1. Nb3Fe8Zn (P3m1): DFT (r2SCAN) bulk modulus 167 GPa
2. Mo3B (I-4m2): DFT (r2SCAN) volume 13 Å³/atom
3. Ba2Zn4Mn2As2Te5 (I-4m2): r2SCAN+rVV10 largest atomic moment 4.27 μB, magnetisation 0.00 T, lead of parallel spins over the best other order -92 meV per magnetic atom
4. Tm5ZrMnCo9Si2 (R3m): DFT (r2SCAN) (remark: 4f moments left out; the magnetic order is undecided) net moment 0.0 μB/atom